DFT results

Within r2SCAN+rVV10, a freestanding HfO$_{2}$ membrane with (111) faces and 2 cation layers, derived from the polar oIII polymorph (Pca2_1) (polar axis: c, supercell: 1x2, area: 90 Å², O²⁻ moved from − face to + face: 1 per supercell, face signs: as-cut polarization) (remark: not checked against measurements; the film left that phase as it relaxed, and what it became depends on the search) is found to have a change from the bulk in the spacing between cation layers 1 and 2 (counted from the polarization's positive face) of 6.5 %. Within r2SCAN+rVV10, a T-phase (P42/nmc) Hf$_{0.5}$Zr$_{0.5}$O$_{2}$ (001) film with 6 layers of metal ions and vacuum on both sides (indexed on a 3.6 × 3.6 × 5.2 Å cell, Hf and Zr in alternate planes, with 1 × (3 O replaced by 2 N) on each face per 26 Å² cell) (remark: not checked against measurements; the film left that phase as it relaxed, and what it became depends on the search) is found to have a change from the bulk in the spacing between cation layers 1 and 2 (counted from the surface, mean of both faces) of -4.7 %, a change from the bulk in the spacing between cation layers 2 and 3 (counted from the surface, mean of both faces) of 0.3 % and a change from the bulk in the spacing between cation layers 3 and 4 (counted from the surface, mean of both faces) of 1.2 %. Within r2SCAN+rVV10, a free-standing (001) film of 3 cation layers cut from monoclinic (P21/c) ZrO2 (bare) (remark: this method missed its lab check; it may have no barrier to the lower form; only metastable) is found to have a change from the bulk in the spacing between cation layers 1 and 2 (counted from the face with the higher vacuum level) of 1.9 % and a change from the bulk in the spacing between cation layers 2 and 3 (counted from the face with the higher vacuum level) of 0.9 %.